Formula; Symmetry; Case; Theory; Remark; Result
cubic lead titanate; Pm-3m, #221; initialized in Pm-3m symmetry; HSEsol; -; calculated E_gap 2.7 eV
IrNiGeSi; Pmn21; -; DFT-LDA; -; density of states within about 0.2 eV of the Fermi energy 0.182 states/eV per atom
germanium disulfide (GeS2); P63/mmc, #194; -; DFT (r2SCAN); -; density of states within about 0.2 eV of the Fermi energy 0.328 states/eV per atom
Cs2SrV4O12; P4/mmm, #123; -1.5% [001] uniaxial strain; DFT (r2SCAN); -; calculated minimum direct band gap 2.966 eV
Ga5As4Sb; Cm, #8; +1.5% [010] uniaxial strain; PET-OMat-S (machine-learned potential); -; "ΔE vs. the undeformed cell 1.591 meV atom⁻¹; σ (uniaxial, tension positive) 1.340 GPa"
mercury(II) phosphide (Hg3P2); Pn-3m, #224; -; DFT (PBEsol); -; formation energy 0.4 eV per atom
AgCu4Al5; C2/m; -; PET-OMat-S (machine-learned potential); without LO-TO splitting; highest optical phonon frequency at Γ 369 cm⁻¹
SrMg2CO; P3m1, #156; ε_biax = -2.4% in the (10-10) plane; PBEsol+D3(BJ); -; mean atomic volume 14 Å³/atom
zirconium ditelluride (ZrTe2); -; 2D slab, -0.5% uniaxial strain along the shortest lattice vector; DFT (PBEsol); -; vacuum work function 4.9 eV
InAlPSb; R3m, #160; -; HSE06@PBE; -; calculated E_gap 0.7 eV
VWGe4; Pmc21, #26; -; PET-OMat-S (machine-learned potential); -; incompressibility 144 GPa
FePd6Au; P4/mmm, #123; -; DFT (PBEsol); -; "density of states within about 0.2 eV of the Fermi energy 1.000 states/eV per atom; spin polarization P close to the Fermi level -27.71 %; maximum local spin moment 3.357 μ_B"
PHF2; P212121, #19; ε_biax = -2.25% in the (001) plane; vdW-DF-cx; -; mean atomic volume 11 Å³/atom
InAlPAs; Pmm2, #25; at p = 1 GPa; PET-OMat-S (machine-learned potential); -; mean atomic volume 24 Å³/atom
Ti3CN2; P-3m1, #164; (0001)-plane biaxial strain: +1.5%, cell clamped out of plane; CHGNet 0.3.0 (machine-learned potential); -; lowest ω_opt(Γ) (< 0 if imaginary) 101.2 cm⁻¹
SrCaTi2O6; Cmcm, #63; -; MACE-MPA-0 (machine-learned potential); -; mean atomic volume 12 Å³/atom